Compound & Symmetry & System & Method & d$_{min}$(Ru–Se), q = +2 [angstrom] & Ruthenium displacement from the lattice site in the +2 charge state [angstrom] & d$_{min}$(Ru–Se), q = +1 [angstrom] & Ruthenium displacement from the lattice site in the +1 charge state [angstrom] & d$_{min}$(Ru–Se), q = 0 [angstrom] & Ruthenium displacement from the lattice site in the 0 charge state [angstrom] \\
\hline
tetragonal MgZnSe$_{2}$ & P$\bar{4}$m2 & Ru$_{\mathrm{Mg}}$ center, alloy with ordered site occupancies & r²SCAN+rVV10 & 2.39 & 0.01 & 2.44 & 0.03 & 2.56 & 0.00 \\